Calculations on S substituting for As (next to 4 Al) in InGaAl4As6 (P2) (1 in 12) with r²SCAN (remark: doubtful) yield a cell spin magnetic moment of 0.002 μB and a maximum local spin moment of 0.000 μB.
Calculations on a neutral vacancy on the Ta sublattice (site 2 of 2) in Lu1 O8 Ta2 Y1 (P2) (24-atom host supercell) with PBE yield a cell spin magnetic moment of 1 μB and a maximum local spin moment of 0.207 μB.
Calculations on O substituting for N in KCNS (Pbcm) (1 in 8) with PBEsol yield a cell spin magnetic moment of 1 μB and a maximum local spin moment of 0.139 μB.
With PBEsol, we obtain for a neutral vacancy on the Lu sublattice in Al1 Lu1 O3 (R3c) (40-atom host supercell) (remark: doubtful) a cell spin magnetic moment of 2.97 μB and a maximum local spin moment of 0.334 μB.
With LDA, we obtain for a Sb-on-Zn substitution (next to 1 Se and 3 Te) in Se1 Te1 Zn2 (R3m) (1/14 substitution) (remark: doubtful: the moment doesn't fit the electron count, so bands are partly filled on this k-mesh) a cell spin magnetic moment of 0.779 μB and a maximum local spin moment of 0.145 μB.
Calculations on a neutral native O interstitial in monoclinic NaOH (24-atom host supercell) with r²SCAN yield a cell spin magnetic moment of 2 μB and a maximum local spin moment of 1.008 μB.
Calculations on a neutral H interstitial in Hf1 O4 Ti1 (P21/m) (24-atom host supercell) with PBEsol yield a cell spin magnetic moment of 1 μB and a maximum local spin moment of 0.338 μB.
Calculations on a neutral O interstitial in BaSrZrTiO6 (F-43m) (30-atom cell) with PBEsol yield a cell spin magnetic moment of 1.998 μB and a maximum local spin moment of 1.003 μB.
Calculations on a Cs-on-Ba substitution in Ba2 O6 Ru1 Zr1 (P4/mmm) (1/8 substitution) with r²SCAN+rVV10 (remark: doubtful) yield a cell spin magnetic moment of 10.04 μB.
With LAK, we obtain for a neutral Si vacancy (site 1 of 2) in GeSi5N8 (I-4) (28-atom cell) a cell spin magnetic moment of 4 μB and a maximum local spin moment of 0.512 μB.
Calculations on a Bi-on-Ge substitution in Ge1 O8 Si2 Sn1 (Cmmm) (1/4 substitution) with PW91 (remark: doubtful) yield a cell spin magnetic moment of 0.918 μB.
With PBE, we obtain for a Mn-on-Sc substitution (site 3 of 3) in N6 Sc5 Y1 (C2/m) (1/15 substitution) (remark: doubtful: the moment doesn't fit the electron count, so bands are partly filled on this k-mesh) a cell spin magnetic moment of 2.594 μB and a maximum local spin moment of 2.462 μB.
Calculations on a neutral Ti vacancy in rhombohedral BaTiO3 (R3m) (35-atom cell) with PBE (remark: doubtful) yield a cell spin magnetic moment of 4 μB.
With LDA, we obtain for a neutral Mg vacancy (next to 4 Te) in Mg2Hg3STe4 (Cm) (30-atom cell) a cell spin magnetic moment of 0.001 μB and a maximum local spin moment of 0.000 μB.
Calculations on a vanadium-on-Sn substitution in normal spinel Mg2SnO4 (Fd-3m) (1/4 substitution) with PBEsol (remark: doubtful: the moment doesn't fit the electron count, so bands are partly filled on this k-mesh) yield a cell spin magnetic moment of 0.707 μB and a maximum local spin moment of 0.650 μB.
Calculations on a neutral native Al interstitial in 2H-AlN (36-atom host supercell) with PBE+D3 yield a cell spin magnetic moment of 0.926 μB and a maximum local spin moment of 0.305 μB.